DFT results

According to MACE-MPA-0 (machine-learned potential), Sc2AgMg in Cmcm has a volume per atom of 21.6 A^3/atom.